Calculated properties

HSE06 ΔSCF on r2SCAN+rVV10 geometries run on OH-terminated m-ZrO2(-111) (4.5 bridging OH nm⁻²), C atom (bonded to 3 H and C; one of 4 alike) of intact adsorbed Hf(NEtMe)4, coverage 0.75 per nm² (remark: its lab check passed, but had no case like this; at best metastable, as a reacted form is lower; a bond of the surface opens) finished: core-level C 1s binding energy (from the vacuum level of the adsorbate-free surface, calibrated to one measured line) = 289.39 eV
DFT (PBEsol) run on single-layer AgScP2Se6 with the CuInP2S6 structure, in a form with no polar shift, on the polar form's lattice (remark: not checked against measurements; it has no polar well) finished: energy relative to the polar form = 0.0 meV per 10-atom cell
HSE06 on r2SCAN geometries run on amorphous Ga-Zn oxide (Ga:Zn = 5:1), O atom (bonded to 3 Ga; 2.73 Å from the defect) at an O vacancy (charge 0; the missing O was bonded to 3 Ga; nearest metals Ga at 1.5 Å, Ga at 1.6 Å, Ga at 2.1 Å, Ga at 3.6 Å and Ga at 3.7 Å) (remark: such values missed their lab check; a learned potential made the glass) finished: quadrupole coupling C_Q of ¹⁷O = 5.61 MHz
LC-ωPBE-D3(BJ)/SMD//B3LYP-D4 run on the aqueous oxidation of the Si-Si bond of Si(NH2)3-SiH3 (a cluster model of silicon-rich nitride) by HO2⁻, 3 further explicit waters, etchant at 1 mol/L, multistep oxidation (remark: this method missed its lab check; the change with temperature is unreliable) finished: log10 of the Eyring rate per bond in s⁻¹ (80 °C, 1 mol/L of etchant) = 3.7
LAK on r2SCAN+rVV10 geometries run on γ-polytype InSe (R3m) where Cl occupies 6.25% of the Se sites, dopant density 1.1 × 10²¹ cm⁻³, bulk layered crystal, periodic array of neutral dopants, site beside 3 In (in its layer's upper half, along z), at the undoped r2SCAN+rVV10 lattice, no spin-orbit coupling (remark: the same calculation in HSE06 missed its lab check) finished: computed change in the band gap (undoped host with as many electrons in jellium) = -0.001 eV
RPBE on rescaled rev-vdW-DF2 geometries run on inward transport of atomic oxygen at the NbSi2 (10-12) facet terminated by silicon, 1.0 O atoms/nm², from its most stable site on the surface to that up to 2.15 Å deep (remark: not checked against measurements; the saddle leads to a state with a displaced host atom) finished: overall barrier (without zero-point energy) = 2.22 eV
LDA on r2SCAN+rVV10 geometries run on freestanding (110)-oriented film of rocksalt GaN (Fm-3m, 9 cation layers thick), bare (remark: not checked against measurements; unsure, as the film's gap is nearly or fully closed in r2SCAN+rVV10; it may have no barrier to the lower form; only metastable) finished: surface energy (mean of both faces) = 2.12 J/m2, energy relative to the bulk wurtzite (P63mc) phase = 1241.7 meV per cation, magnitude of the difference between its faces' vacuum levels = 0.01 eV
DFT (PBEsol) run on amorphous Al2O3 surface with 7.2 OH groups per nm², band of the bend of OH bonded to three Al (the lower in wavenumber of 2 such; one mode per cell) at the reacting site before the step O-H* + HfCl4 → O-HfCl3* + HCl, 1.1 nm² cell (remark: such values missed their lab check in r2SCAN+rVV10; one small patch, and a learned potential made the glass; other bonds also changed, which the equation doesn't show) finished: harmonic wavenumber = 1182 cm-1
r2SCAN+rVV10 run on β-Si3N4(0001) with 6.0 NH2 and 6.0 NH per nm², reaction Ga-N-H* + AlMe3 → Ga-N-AlMe2* + CH4 (next cycle's ligand exchange; following N-H* + GaMe3 → N-GaMe2* + CH4 and then N-GaMe2* + NH3 → N-GaMe(NH2)* + CH4 and then N-GaMe(NH2)* + NH3 → N-Ga(NH2)2* + CH4; the grafted Ga is bonded to one N and one NH2 of the surface), 1.50 nm² cell (remark: charges from the smooth valence density) finished: Bader charge of the reacting N atom at the transition state = -1.63 e, Bader charge of the reacting H atom at the transition state = 0.31 e, Bader charge of the reacting Al atom at the transition state = 2.32 e, Bader charge of the reacting C atom at the transition state = -0.48 e
r2SCAN on HSE06 geometries run on monoclinic HfO2, lutetium on the hafnium site paired with tantalum on the hafnium site (Lu_Hf–Ta_Hf), charge -1, spin 1/2, about C1 symmetry, nucleus: Hf with 7 O at 2.06 to 2.25 Å, 3.43 Å from the atom with the most spin finished: net spin on the atom (in its Voronoi cell) = 0.012 electrons
r2SCAN+rVV10 run on hydroxylated MgO(111) (13.1 bridging OH/nm²), surface O atom (bonded to H, and to C of the adsorbate; donating an H bond to F; 2.4 Å above the adsorbate-free surface's top heavy atom) beside reacted CF2 (split into CHFO (with OH from the slab, with no bond to the surface) and F (on Mg)), coverage 1.09 per nm² (remark: other products may be lower) finished: bond length O-H = 1.03 Å, bond length O-C (to the adsorbate) = 1.27 Å, hydrogen-bond length from H to its acceptor (donated to F) = 1.42 Å
r2SCAN+rVV10 run on BaTiO3-based perovskite alloy with 2 Na on the Ba sublattice and 2 Nb on the Ti sublattice per 8 formula units, one quasi-random cell, stress-free, space group Cm (remark: not checked against measurements) finished: computed band gap = 2.45 eV
r2SCAN meta-GGA run on Pca2₁ ZrO2 with 6.25% Nd on cation sites, compensated by vacancies on 1.56% of O sites, (111) film at 0% biaxial strain, one quasi-random Zr30Nd2O63 cell, uniform polarization reversal with the polar and spacer layers swapping roles (remark: not checked against measurements) finished: switching barrier = 32.7 meV per formula unit, energy of the reversed state relative to the start, with the dopants left in place = 20.6 meV per formula unit, spontaneous polarization (half the charge switched along c) = 44.0 μC/cm²
BEEF-vdW on rescaled rev-vdW-DF2 geometries run on ε-TaN(10-11), N-terminated, with one N at 4.8 Å depth replaced by Ga (remark: the same calculation in rev-vdW-DF2 missed its lab check on pure metals) finished: substitution energy (Ga taken from gaseous GaH3 minus 3/2 H2, N returned to gaseous NH3 minus 3/2 H2) = 5.62 eV
PBEsol on HSE06 geometries run on a-SiO2 on (001)-oriented β-Ga2O3, model's 56 O atoms bonded to three Ga in the β-Ga2O3 in a stack (remark: atoms' shifts narrowly missed their lab check; one small model of the interface) finished: mean initial-state O 1s binding-energy shift (relative to the mean line inside the β-Ga2O3) = -0.16 eV, lowest initial-state O 1s binding-energy shift (relative to the mean line inside the β-Ga2O3) = -0.97 eV, highest initial-state O 1s binding-energy shift (relative to the mean line inside the β-Ga2O3) = 0.37 eV
PBEsol on HSE06 geometries run on alpha-quartz SiO2 in P3221, B on Si's site next to interstitial Na, charge -1, spin 1/2, about C1 symmetry, nucleus: O with 2 Si at 1.60 to 1.72 Å and 1 Na at 2.16 Å, 1.72 Å from the atom with the most spin (remark: this charge is never the stable one) finished: isotropic ¹⁷O hyperfine coupling a = -24.0 MHz, axial ¹⁷O hyperfine coupling b (A∥ = a + 2b) = -1.14 MHz, quadrupole coupling eQVzz/h of ¹⁷O = -5.40 MHz, net spin on the atom (in its Voronoi cell) = 0.013 electrons
ωB97M-V/SMD//B3LYP-D4 run on cluster-model (Si10, H-capped, (100)-like) edge Si(OH)F-Si bond under oxidation by H2O2 with HCl in aqueous solution, 3 further explicit waters, etchant at 1 mol/L, its parts already together, multistep oxidation (remark: this method missed its lab check) finished: Gibbs energy barrier at 25 °C (largest rise from the reactants or any minimum reached first) = 70.3 kJ/mol, log10 of the Eyring rate per bond in s⁻¹ (25 °C, 1 mol/L of preassociated etchant) = 0.5
LC-ωPBE-D3(BJ)/SMD//B3LYP-D4 run on attack of H2O2 on the oxidized titanium nitride surface model TiF3-NHTi(OH)3 in water that cleaves Ti–N and leaves O–O intact, 3 further explicit waters, etchant at 1 mol/L, a path on which the metal first binds the new group (remark: this method missed its lab check; the metal has fewer neighbors than in many solids, so may react far more easily than its film; the metal may hold too few waters; ωB97M-V's barriers on metals are below measured ones; forms with a further bridge, which can be much lower, were left out) finished: Gibbs energy barrier at 25 °C (largest rise from the reactants or any minimum reached first) = 26.2 kJ/mol, log10 of the Eyring rate per bond in s⁻¹ (25 °C, 1 mol/L of etchant) = 8.2
DFT (PBEsol) run on Ru(0001) (clean), band of the symmetric C-H stretch of CH3 bonded to three Ru (one mode per cell) at the reacting site after the step OMe* → O* + CH3* (earlier: OMe is adsorbed alone), 1.0 nm² cell (remark: not checked against measurements; the product may have lower forms) finished: infrared intensity (per cell, field normal to the surface) = 0.2 km/mol
rev-vdW-DF2 run on SiH2I2 adsorbed on Si-terminated Mo3Si(110) precovered with 8.9 Cl per nm², 1.35 nm² cell (remark: this method missed its lab check on clean surfaces; it may split as it lands; an adsorbed state may be short-lived; it binds differently on the clean surface) finished: change in adsorption energy from the clean surface (positive if weaker) = 1.47 eV
r2SCAN meta-GGA run on a-InGaO (In:Ga = 1:1), In atom (bonded to 5 O; to 6 O without the defect; 3.82 Å from the defect) at an O vacancy holding one H (charge +1; as H on metal; the missing O was bonded to 3 In and 1 Ga; nearest metals In at 2.0 Å, In at 2.1 Å, Ga at 2.4 Å, In at 2.6 Å and In at 3.8 Å) (remark: not checked against measurements; a learned potential made the glass; without the cell's charged background, about 0.2 eV higher per unit of positive charge; with the core hole its sign may differ) finished: initial-state In 1s binding-energy shift (relative to its element's mean in the defect-free film) = 0.31 eV, initial-state In 1s binding-energy shift (relative to the same atom without the defect) = 0.10 eV
r2SCAN+rVV10 run on clean RuO2(110) with adsorbed HBr, coverage 0.85 per nm², reacted: split into Br (on Ru) and H (on O), 1 Br-H bond opened (remark: the slab's magnetism is unchecked; the slab's magnetism is probably much exaggerated) finished: nonlocal dispersion term of the adsorption energy = -0.24 eV
r2SCAN meta-GGA run on F at an O vacancy near the interface of SiO2 with relaxed Si0.5Ge0.5(001), 0.0 Å into the amorphous SiO2 from interface 1 (remark: one site in one model; not checked against measurements) finished: binding energy (positive if bound) relative to a free F atom (Fermi level at the VBM of Si0.5Ge0.5) = 4.18 eV
r2SCAN ΔSCF run on cubic In2O3, gallium on the indium site paired with tungsten on the indium site (Ga_In–W_In), charge +3, on the In site with 6 O at 2.13 to 2.23 Å, atom: W with 6 O at 1.85 to 2.11 Å, part of the defect (remark: such values missed their lab check, which had only other elements) finished: core-level W 4f binding-energy shift (relative to W on In's site at charge +3) = -0.11 eV, initial-state part of the W 4f shift (relative to W on In's site at charge +3) = -0.12 eV, final-state (screening) part of the W 4f shift (relative to W on In's site at charge +3) = 0.01 eV
rev-vdW-DF2//r2SCAN+rVV10 run on otherwise H-saturated Si(110), reaction Br* + H* → HBr(g) (recombinative desorption) at two top atoms that face each other across a trough (Si-Br and Si-H), 1.25 nm² cell (remark: r2SCAN+rVV10 missed its lab check on barriers; no saddle was found) finished: activation barrier = 3.11 eV
r2SCAN with HSE06 band edges + a polaron self-interaction correction run on normal spinel Al2MgO4, barium on the aluminum site (Ba_Al) (remark: this method missed its lab check on levels) finished: zero phonon line (electron capture at charge 0) = 4.91 eV, relaxation energy (electron capture at charge 0) = 1.03 eV, mean phonon energy (electron capture at charge 0) = 71 meV, lower bound on the Huang Rhys factor (electron capture at charge 0) = 14.5, classical barrier to nonradiative capture (electron capture at charge 0) = 3.64 eV, emission width at 300 K (electron capture at charge 0) = 0.68 eV
DFT (PBEsol) run on Mo in Im-3m, cubic, random substitution of molybdenum by silver, 3.0 per 100 lattice sites finished: typical distance from Ag to the nearest Ag = 5.31 Å, typical distance from Ag to the nearest Mo = 2.76 Å, typical distance from Mo to the nearest Mo = 2.68 Å
PBEsol ΔSCF on r2SCAN+rVV10 geometries run on pristine (101) facet of anatase TiO2, Ga atom (bonded to 3 C, and to O of the surface) of intact adsorbed GaEt3, coverage 0.86 per nm² (remark: not checked against measurements) finished: core-level Ga 2p3/2 binding-energy shift (relative to Ga bonded to 3 C in gaseous GaEt3) = -1.53 eV
r2SCAN+rVV10 run on a 6-atom In cluster on Ir(111), lowest heaped or upright form finished: shortest In-In distance within the cluster = 3.11 Å, shortest distance to a surface Ir atom = 2.66 Å, net Bader charge on the cluster = 2.23 e, net Hirshfeld spin moment on the cluster = 0.0 μB, adhesion energy against the free cluster frozen in this shape (positive if bound) = 13.31 eV
DFT (PBEsol) run on Mn substituting for Ti at the coincidence interface of C54 TiSi2(001) with Ta-terminated WC-type TaN(0001), one solute atom per 1.38 nm², matched at 7:19 surface cells, rotated by 4.2°, TaN strained by -1.2% and -1.8%, with a the shortest axis and c the longest (remark: the same calculation in r2SCAN missed its lab check; an idealized interface, with no sites tried inside the TaN; the conductor would break within itself first) finished: Rice-Wang change in the work of separation per solute atom (negative if embrittling) (solute on the TiSi2 fracture surface) = -0.22 eV
rev-vdW-DF2 run on SiH3Cl adsorbed on Si-terminated CoSi2(111) with 4.0 Cp groups per nm² adsorbed beforehand, 1.49 nm² cell (remark: the layer has a lower arrangement that the search missed) finished: net Bader charge on the adsorbate = -0.03 e, work function change on adsorption = 0.18 eV, highest harmonic wavenumber of the adsorbate = 2215 cm-1
harmonic transition-state theory on optB88-vdW//rev-vdW-DF2 run on the reaction Rh(CH2CHCH2)(CO)2* → Rh(CO)2* + CH2CHCH2* on Al/Rh-terminated RhAl(110) precovered with 7.9 H per nm², 1.01 nm² cell (remark: the same calculation in rev-vdW-DF2 missed its lab check on clean surfaces' barriers; the surface itself rearranges; the layer rearranges into a higher form than its reference, and a lower one may exist; may be too fast, as any rise to the separated fragments isn't counted) finished: log10 of the forward rate constant in s⁻¹ (200 °C) = -4.4, log10 of the forward rate constant in s⁻¹ (300 °C) = -1.3, log10 of the forward rate constant in s⁻¹ (400 °C) = 0.9, log10 of the reaction probability per collision from the gas (300 °C, if the layer doesn't block it) = -1.0